- galena (PbS) in Fm-3m, lead-site indium: r2SCAN+rVV10 with HSE06 band edges (remark: a charge may not be stable; a further charge may be stable; this method missed its lab check) most positive stable charge state 1 e, lowest stable defect charge state -1 e
- Re_5 adsorbed on TMS-functionalized α-cristobalite SiO₂(101) (2.4 O-TMS and 2.4 OH groups per nm²), lowest form found, unreacted with the surface: r2SCAN+rVV10 (remark: this method missed its lab check; may include a change of the surface itself; an atom lies within the surface; rests on an intact structure that is metastable against reacting with the surface) E/atom above the bulk metal 4.06 eV, cluster binding energy per atom with respect to atoms in vacuum (> 0 if bound) 3.90 eV, E_frag (3 + 2 atoms, fragments adsorbed) 6.14 eV
- shorted thin-film capacitor of wurtzite-structured Al₀.₆₇Sc₀.₃₃N(0001) with Ti-terminated TiN(111) as top and bottom electrodes, 8 cation planes thick, ordered alloy with zigzag chains of the rarer cation, rock-salt TiN strained to fit the film, abrupt single-domain model, with Sc in place of all the outermost cations at its top interface, polarized toward the top interface: r2SCAN+rVV10 (remark: not checked against measurements; the electrode is strained by up to 5.6%) electric field across the film thickness (negative when opposing the polarisation) 5.1 MV/cm
- MoO2Br2 adsorbed on Si-terminated Mo3Si(110) precovered with 8.9 Si per nm², 1.35 nm² cell: rev-vdW-DF2 (remark: this method missed its lab check on clean surfaces; it may split as it lands) adsorption energy relative to that on the clean surface (positive = destabilized) 0.70 eV
- hydrogenated amorphous silicon carbonitride (SiCN:H) with 21% H (modelled as Si46N32C26H28), reaction Si-H + H2 → Si-H + H2 of one molecule with one Si-H bond, at one 1.49 Å bond picked for a low transition state, with the attacked Si bonded to 1 H, 1 N and 2 C, and the leaving H to 1 Si: r2SCAN+rVV10 (remark: barely checked against measurements; the glass is a bond-switching model; other bonds change too; this glass's gap and easiest reactions may be those of defects; probably about 0.2 eV too low, to judge by coupled cluster on molecules) E(TS) − E(free molecule) − E(empty glass) 2.16 eV, E_TS − E(lowest state of the molecule beside the bond) 2.30 eV
- MoCp2H2/O₃ thermal ALD process for Mo on Mo(111), doses: 10 Pa for 2 s then 100 Pa for 10 s, with 5 s purges: a mean-field microkinetic model on optB88-vdW//rev-vdW-DF2 (worse than guessing on published processes) (remark: this model missed its lab check; the growth of metal is probably false, as such processes give oxides; the precursor already loosens a ligand as it lands; the model has no sink for the precursor's carbon, so any that stays limits growth; saturation is unsure, as dense layers rebuild the surface; no growth of Mo, with solid MoO2 favoured; that may be false, as this functional puts deposition too far uphill) net number of Mo atoms deposited per unit area per cycle at 100 °C 0.00 atoms/nm², net number of Mo atoms deposited per unit area per cycle at 200 °C 0.00 atoms/nm²
- α-In₂Se₃-type monolayer of Ga₂SSe₂ (S-Ga-Se-Ga-Se from the bottom), the polar form is the one with its fourfold metal below, in a form with the polarity reversed, on its own relaxed lattice: r2SCAN meta-GGA (remark: not checked against measurements) ΔE_tot w.r.t. the polar polymorph 30.19 meV per 5-atom cell
- bare hexagonal La2O3(0001), band of the symmetric C-H stretch of CH3 bonded to N (one mode per cell) at the reacting site after the step SiMe3(NMe2) → SiMe3* + NMe2*, 1.2 nm² cell: DFT (PBEsol) (remark: such values missed their lab check in r2SCAN+rVV10; the product may have lower forms) band position (harmonic approximation) 2839 1/cm
- the third transition state in the aqueous cleavage of the Si-N bond of SiF3-NHSiF3 (a cluster model of silicon nitride) by H3PO4, 3 further explicit waters, etchant at 1 mol/L, associative path; at this point: H transfer: ωB97M-V/SMD//B3LYP-D4 Si–N(leaving group) Wiberg bond index 0.52, IAO partial charge of the central Si 1.93 e, IAO charge on the leaving N -1.11 e
- glassy Y₂Si₂O₇, reaction Si-O + HF → Si-F + H-O of one molecule with one Si-O bond, at one 1.57 Å bond picked for a low transition state, with the attacked Si bonded to 4 O, and the leaving O to 1 Si and 2 Y at angles of 125° and 140° to the bond: r2SCAN+rVV10 (remark: this method missed its lab check on reaction energies; a learned potential made the glass; other bonds change too; the search is unsure in glasses with a metal; the attacked bond doesn't fully break) reaction Gibbs energy at 25 °C and 1 bar partial pressure of each gas 0.10 eV, reaction Gibbs energy at 400 °C and 1 bar partial pressure of each gas 0.72 eV, reaction Gibbs energy at 900 °C and 1 bar partial pressure of each gas 1.52 eV
- an α-In2Se3-type monolayer of AlInSeTe2 (Te-Al-Se-In-Te from the bottom), relaxed from a polar start, fourfold metal below and sixfold above: DFT (PBEsol) (remark: not checked against measurements) unit cell length a 4.149 Å, geometric thickness (between the outermost planes of atomic centers) 6.69 Å, vertical position of the middle anion relative to the mean of the two metal heights (positive up) 0.342 Å, 2D sheet polarization normal to the plane (positive toward the top) -9.37 pC/m, electrostatic potential difference (top vacuum minus bottom vacuum) -1.058 V
- gaseous Ti(NHMe)(NMe2)3⁻, doublet, anion of: tris(dimethylamido)(methylamido)titanium: ωB97X-D3(BJ) E_ZPE 8.022 eV
- Ge(111) with 100% of its topmost atoms present as Ge–H (one H each), band of the Ge-H stretch of GeH bonded to three Ge (the lower in wavenumber of 2 such; 2 modes per cell) at the reacting site after the step Ge-H* + SiMe3(NMe2) → Ge-SiMe3* + HNMe2, 1.2 nm² cell: r2SCAN+rVV10 (remark: not checked against measurements; the product may have lower forms) IR intensity per cell from the dynamic dipole normal to the surface 43 km/mol
- indium zinc oxide (amorphous, 1 In per 5 Zn), O atom (bonded to 3 In and 2 Zn; to 3 In and 1 Zn without the defect; 3.14 Å from the defect) at an O vacancy holding one H (charge +1; as H on metal; the missing O was bonded to 1 In and 3 Zn; nearest metals In at 2.0 Å, Zn at 2.1 Å, Zn at 2.3 Å, Zn at 3.1 Å and Zn at 3.2 Å): r2SCAN meta-GGA (remark: not checked against measurements; a learned potential made the glass; without the cell's charged background, about 0.2 eV higher per unit of positive charge; with the core hole its sign may differ) ΔE_B(O 1s, initial state) with respect to the pristine-film O average 0.12 eV, O 1s BE shift (initial state only, same atom, defective minus pristine) -0.04 eV
- gaseous GaCl(OEt), name: chloro(ethoxo)gallium: binary-encounter-Bethe (BEB) theory on Hartree-Fock orbitals with an ωB97M-V threshold (remark: this method missed its lab check) peak total electron-impact ionisation cross-section 12.5 Å²
- a-In–Ga–Zn–O with cation ratio In:Ga:Zn = 1:2:1, Ga atom (bonded to 4 O; 3.15 Å from the defect) at interstitial H (charge -1; as H on metal; nearest metals Zn at 1.6 Å, Ga at 1.9 Å, Ga at 3.0 Å, Ga at 3.1 Å and Ga at 3.2 Å): HSE06 on r2SCAN geometries (remark: such values missed their lab check; a learned potential made the glass; usually not the lowest form at this charge) ⁷¹Ga C_Q 23.5 MHz
- pristine Pd(111), surface Pd atom (bonded to 9 Pd, and to N of the adsorbate; 0.3 Å above the adsorbate-free surface's top heavy atom; one of 3 alike) beside intact adsorbed HfCp(NMe2)3, coverage 0.95 per nm²: PBEsol ΔSCF on r2SCAN+rVV10 geometries (remark: its lab check passed, but had no case like this) Pd 3d5/2 BE (vs. E_F, one-point calibration to experiment) 335.39 eV, Pd 3d5/2 core-level shift with respect to the substrate line 0.31 eV
- zinc-blende ZnS in F-43m, Pb on Zn's site, net spin 0 μB at charge +2 and 1 μB at charge +1: DD-r2SCAN (remark: such values missed their lab check) FWHM at 0 K of the luminescence from electron capture by a centre of charge +2 0.36 eV
- RuAl in Pm-3m, randomly placed Al vacancies, 2.8 per 100 lattice sites, or 6% of the Al sites, begun with parallel moments: LDA on PBEsol geometries (remark: relaxed without spin) N(E_F) 0.84 states/(eV atom)
- ordered Mg₀.₁₂₅Zn₀.₈₇₅Se in F-43m, magnesium-site ruthenium, an ordered alloy: DD-RSH-CAM (remark: less sure for a partly filled d or f shell) trap level E_t − E_v (0/−) 2.41 eV, trap depth E_c − E_t (0/−) 0.79 eV
- [Cd(SO₄)₂(H₂O)₄]²⁻ in aqueous solution, octahedral, singlet, ligand bound by 2 sulfuryl O; ligand, in any protonation state: sulfate: B3LYP-D4/C-PCM with no outer waters maximum harmonic vibrational wavenumber 3806 1/cm
- pristine W(110), Si atom (in SiH; bonded to H, and to 4 W of the surface) of the adsorbed product of the step SiH2* → SiH* + H* (earlier: SiH4 dissociates at its bond to H, then the fragment gives H to the face), coverage 0.88 per nm²: RPBE ΔSCF on r2SCAN+rVV10 geometries (remark: not checked against measurements; the product may have lower forms) E_B(Si 2p3/2) + Φ(adsorbate-free surface) − E_B(Si 2p3/2 of Si bonded to 4 H in gas-phase SiH₄) -3.69 eV
- Ni(CH2CHCH2)Cp adsorbed on Ni/Si-terminated NiSi(010) (axes b < a < c): detailed balance with unit sticking on optB88-vdW//rev-vdW-DF2 (remark: the same calculation in rev-vdW-DF2 missed its lab check on binding energies) desorption rate constant at 200 °C, log10(k/s⁻¹) -7.9, desorption rate constant at 300 °C, log10(k/s⁻¹) -3.2, desorption rate constant at 400 °C, log10(k/s⁻¹) 0.1
- Si(100)-2×1 surface saturated with H–Si–Si–OH dimers, all oriented the same way within a row, surface O atom (bonded to H, and to Si of the adsorbate; donating an H bond to O; 1.5 Å above the adsorbate-free surface's top heavy atom) beside reacted SiH2 (turned into H3OSi (with OH from the slab, on Si)), coverage 0.85 per nm²: HSE06 ΔSCF on r2SCAN+rVV10 geometries (remark: its lab check passed, but had no case like this; the surface is metastable, as it has a lower form; other products may be lower) O 1s binding energy (referenced to the vacuum level of the adsorbate-free surface, calibrated to one measured line) 536.24 eV